4H-SiC (P63mc), O on C's site next to interstitial H, on the quasi-cubic site of C, net spin 0 μB at charge +1 and 1 μB at charge 0, in a metastable form at charge +1 | DD-r²SCAN (remark: such values missed their lab check) | photoluminescence linewidth at 0 K for recombination of a valence-band hole with the defect in charge state 0: 0.39 eV